{"formula": "La5CoSn", "sg": "P4/mmm", "case": "-3.6% biaxial strain in the (001) plane, other dimensions held", "xc": "GGA-PBEsol", "density of states within about 0.2 eV of the Fermi energy [states/eV per atom]": 1.147, "E_strained − E_unstrained [meV per atom]": 29.68, "⟨σ∥⟩ (tension positive) [GPa]": -5.025}
{"formula": "AgBi2In2La", "sg": "P-3m1", "xc": "HSE06 hybrid DFT", "density of states within about 0.2 eV of the Fermi energy [states/eV per atom]": 0.488}
{"formula": "WSiC2", "sg": "R3m", "xc": "WC", "density of states within about 0.2 eV of the Fermi energy [states/eV per atom]": 0.402, "Fermi-surface average of vF [10⁵ m/s]": 3.439}
{"formula": "Ag3PrBi2", "sg": "P-3m1", "xc": "TASK", "density of states within about 0.2 eV of the Fermi energy [states/eV per atom]": 0.693, "spin polarisation near the Fermi level [%]": 85.22, "maximum local spin moment [μ_B]": 2.060}
{"formula": "CHfRu3", "sg": "Pm-3m", "case": "+1.6% biaxial strain in the (110) plane", "xc": "LAK", "density of states within about 0.2 eV of the Fermi energy [states/eV per atom]": 0.271}
{"formula": "Ag4CuIn3", "sg": "P3m1", "case": "+1.6% biaxial strain in the (11-20) plane", "xc": "r2SCAN meta-GGA", "density of states within about 0.2 eV of the Fermi energy [states/eV per atom]": 0.279, "E_strained − E_unstrained [meV per atom]": 3.255, "⟨σ∥⟩ (tension positive) [GPa]": 1.797}
{"formula": "Cu5In2Sn", "sg": "I4/mmm", "case": "on the lattice of Ag5In2Sn", "xc": "r2SCAN meta-GGA", "remark": "doubtful", "density of states within about 0.2 eV of the Fermi energy [states/eV per atom]": 0.364}
{"formula": "CuNiYZn", "sg": "R3m", "case": "+1% uniaxial strain along [11-20]", "xc": "r2SCAN meta-GGA", "density of states within about 0.2 eV of the Fermi energy [states/eV per atom]": 0.541, "Fermi-surface average of vF [10⁵ m/s]": 5.421, "E_strained − E_unstrained [meV per atom]": 0.599, "longitudinal stress in uniaxial tension (+) or compression (−) [GPa]": 1.159}
{"formula": "L12 AuCu3", "sg": "Pm-3m", "xc": "GGA-PBEsol", "density of states within about 0.2 eV of the Fermi energy [states/eV per atom]": 0.296, "Fermi-surface average of vF [10⁵ m/s]": 8.492}
{"formula": "Mn2Pt5Co", "sg": "P3m1", "case": "+1.5% biaxial strain in the (0001) plane", "xc": "GGA-PBEsol", "density of states within about 0.2 eV of the Fermi energy [states/eV per atom]": 1.218, "spin polarisation near the Fermi level [%]": 24.17, "maximum local spin moment [μ_B]": 3.609, "E_strained − E_unstrained [meV per atom]": 6.521, "⟨σ∥⟩ (tension positive) [GPa]": 4.750}
{"formula": "FeGe2Sc2Sn4", "sg": "I4/mmm", "xc": "PBEsol+SOC", "remark": "doubtful", "density of states within about 0.2 eV of the Fermi energy [states/eV per atom]": 0.243}
{"formula": "Bi2Cs2La2S", "sg": "I4/mmm", "case": "on the lattice of Cs2Lu2Bi2S", "xc": "SOGGA", "density of states within about 0.2 eV of the Fermi energy [states/eV per atom]": 0.443}
{"formula": "Au3In2Pd3", "sg": "Pmmm", "case": "-1.5% uniaxial strain along [001]", "xc": "AM05", "remark": "doubtful: the k-mesh, or the interpolation on it, may be too coarse", "density of states within about 0.2 eV of the Fermi energy [states/eV per atom]": 0.383}
{"formula": "IPdSr2", "sg": "P21/m", "xc": "vdW-DF2", "density of states within about 0.2 eV of the Fermi energy [states/eV per atom]": 0.389}
{"formula": "AlNiRu", "sg": "P3m1", "case": "on the lattice of CoNiAl", "xc": "GGA-PBEsol", "density of states within about 0.2 eV of the Fermi energy [states/eV per atom]": 0.983}
{"formula": "Sc2SeSi", "sg": "R-3m", "case": "on the lattice of Sc2SiS", "xc": "HSE06 hybrid DFT", "density of states within about 0.2 eV of the Fermi energy [states/eV per atom]": 0.154, "Fermi-surface average of vF [10⁵ m/s]": 6.989}
{"formula": "Hf5MnRh4", "sg": "P4/mmm", "xc": "GGA-PBEsol", "remark": "doubtful", "density of states within about 0.2 eV of the Fermi energy [states/eV per atom]": 0.744}
{"formula": "Co2Ni3Pt5", "sg": "C2/m", "case": "+0.8% biaxial strain in the (001) plane", "xc": "GGA-PBEsol", "density of states within about 0.2 eV of the Fermi energy [states/eV per atom]": 1.271, "spin polarisation near the Fermi level [%]": -56.40, "maximum local spin moment [μ_B]": 1.918, "E_strained − E_unstrained [meV per atom]": 1.953, "⟨σ∥⟩ (tension positive) [GPa]": 3.109}
{"formula": "Co2CuIn", "sg": "P4/mmm", "xc": "PBEsol+SOC", "density of states within about 0.2 eV of the Fermi energy [states/eV per atom]": 1.513, "maximum local spin moment [μ_B]": 1.404, "maximum absolute site-resolved orbital moment m_orb [μ_B]": 0.114}
{"formula": "C3Mo2Zr4", "sg": "P3m1", "case": "on the lattice of Ta4Mo2C3", "xc": "SCAN", "density of states within about 0.2 eV of the Fermi energy [states/eV per atom]": 0.914}
{"formula": "AuCoIn2", "sg": "P3m1", "xc": "GGA-PBEsol", "density of states within about 0.2 eV of the Fermi energy [states/eV per atom]": 0.863, "spin polarisation near the Fermi level [%]": -61.99, "maximum local spin moment [μ_B]": 1.339}
{"formula": "TaNbZn6", "sg": "P4/mmm", "xc": "WC", "density of states within about 0.2 eV of the Fermi energy [states/eV per atom]": 0.341}
{"formula": "Fe4GaPt4", "sg": "I4/mmm", "xc": "r2SCAN meta-GGA", "density of states within about 0.2 eV of the Fermi energy [states/eV per atom]": 0.629, "spin polarisation near the Fermi level [%]": -53.06, "isotropic shear modulus μ (Hill approximation) [GPa]": 59.78, "Hill Young's modulus EH [GPa]": 163.1, "elastic stiffness constant C11 [GPa]": 322.7, "elastic stiffness constant C12 [GPa]": 121.7}
{"formula": "Co2RuTa", "sg": "P4/mmm", "case": "+2.4% uniaxial strain along [100], other dimensions held", "xc": "GGA-PBEsol", "density of states within about 0.2 eV of the Fermi energy [states/eV per atom]": 1.067, "Fermi-surface average of vF [10⁵ m/s]": 3.118, "E_strained − E_unstrained [meV per atom]": 8.558, "longitudinal stress in uniaxial tension (+) or compression (−) [GPa]": 9.070}
{"formula": "Sc4PdPt2Ga", "sg": "R-3m", "xc": "r2SCAN-L", "density of states within about 0.2 eV of the Fermi energy [states/eV per atom]": 0.566}
{"formula": "CaIn4Pd2Si2Sr", "sg": "C2", "xc": "optB88-vdW", "density of states within about 0.2 eV of the Fermi energy [states/eV per atom]": 0.281}
{"formula": "AgCu5Ni2", "sg": "C2/m", "case": "-2% biaxial strain in the (010) plane", "xc": "HISS", "density of states within about 0.2 eV of the Fermi energy [states/eV per atom]": 0.223, "spin polarisation near the Fermi level [%]": -8.14, "maximum local spin moment [μ_B]": 0.937}
{"formula": "Mo3Pt5", "sg": "Pmm2", "xc": "HSE06 hybrid DFT", "density of states within about 0.2 eV of the Fermi energy [states/eV per atom]": 0.554}
{"formula": "ordered WSe0.5Te1.5", "sg": "Pm", "case": "+2.25% biaxial strain in the (001) plane", "xc": "r2SCAN+D3(BJ)", "density of states within about 0.2 eV of the Fermi energy [states/eV per atom]": 0.196, "E_strained − E_unstrained [meV per atom]": 13.91, "⟨σ∥⟩ (tension positive) [GPa]": 3.731}
{"formula": "FeNi3", "sg": "Pmmn", "case": "-3% biaxial strain in the (001) plane", "xc": "AM05", "remark": "doubtful: the average over energy may be far from the value at the Fermi level itself, and can even change the other way", "density of states within about 0.2 eV of the Fermi energy [states/eV per atom]": 0.792}
{"formula": "MnSe3Ta", "sg": "P21/m", "xc": "HSE06 hybrid DFT", "density of states within about 0.2 eV of the Fermi energy [states/eV per atom]": 0.469, "maximum local spin moment [μ_B]": 4.133}
{"formula": "TiVNbN3", "sg": "P3m1", "xc": "GGA-PBEsol", "remark": "doubtful", "density of states within about 0.2 eV of the Fermi energy [states/eV per atom]": 0.556}